First-principles data

amorphous InGaZnO4 of low density (5.24 g/cm³), Zn atom (with a share of the trapped electrons; neighbours O at 1.95, 2.01 and 2.05 Å; nearest metal In at 2.64 Å; 5.38 Å from the defect) at interstitial H (charge -1; as a hydroxyl; nearest metals Ga at 2.5 Å, In at 2.8 Å, Zn at 3.1 Å, Ga at 3.2 Å and Zn at 5.4 Å)
functional: HSE06 on r2SCAN geometries
remark: such values missed their lab check; a learned potential made the glass; it may ionize in a larger cell; metals trap two of the electrons, and in HSE06 such forms are almost never as stable as charge +1; includes a lasting rearrangement of the glass
electric quadrupole interaction constant C_Q(⁶⁷Zn): 20.8 MHz
quadrupolar asymmetry parameter η_Q: 0.57